{"formula": "*HCOOH → *COOH + *H on Mo(321) predosed with chlorine to 7.2 atoms nm⁻²", "case": "periodic surface cell of 1.11 square nanometres", "xc": "harmonic transition-state theory on r2SCAN+rVV10//rev-vdW-DF2", "remark": "the same calculation in rev-vdW-DF2 missed its lab check on clean surfaces' barriers; the layer rearranges into a higher form than its reference, and a lower one may exist; the barrier may be too high, as the path starts above the reactants' lowest state", "base-10 logarithm of the forward reaction rate constant in s⁻¹ at 200 °C": 6.1, "base-10 logarithm of the forward reaction rate constant in s⁻¹ at 300 °C": 7.3, "base-10 logarithm of the forward reaction rate constant in s⁻¹ at 400 °C": 8.1}